crystal & space group & method & result \\
\hline
KNaLaNbO5 & P4/nmm & r2SCAN & mean Bader charge on potassium atoms 0.86 e; mean Bader charge on sodium atoms 0.87 e; mean Bader charge on lanthanum atoms 2.17 e; mean Bader charge on niobium atoms 2.70 e; mean Bader charge on oxygen atoms -1.32 e \\
Ca2Pd3O8 & R-3m & r2SCAN & electron band mass 1.70 m_0 \\
PbGa2O5 & Cmcm & r2SCAN & Ga–O nearest-neighbor distance 1.90 angstrom; Pb–O nearest-neighbor distance 2.08 angstrom \\
LaRh3Sb2 & C2/m & r2SCAN & La-5d N(EF) per eV per La atom 0.27; La-4f N(EF) per eV per La atom 0.051; Rh-4d N(EF) per eV per Rh atom 0.34; Sb-5s N(EF) per eV per Sb atom 0.016; Sb-5p N(EF) per eV per Sb atom 0.19 \\